Calculated properties

Q: What does r²SCAN shifted to the HSE06 gap + SOC give for tetragonal CsPb$_{2}$Cl$_{5}$ [I4/mcm]?
A: The long-wavelength index of refraction is 2.04, the electronic contribution to the dielectric constant is 4.14, the refractive index at 589 nm is 2.11, the double refraction at long wavelengths is 0.071, the Δn(589 nm) is 0.085 and the Abbe number is 18.

Task: estimate the r²SCAN+rVV10 shifted to the HSE06 gap result for K$_{2}$Ta$_{3}$Cl$_{9}$ [C2/m].
Answer: long-wavelength index of refraction 2.27, electronic contribution to the dielectric constant 5.16, refractive index at 589 nm 3.59, double refraction at long wavelengths 0.010, Δn(589 nm) 0.457 and E$_{onset}$ (direct absorption, α = 1/μm) 1.97 eV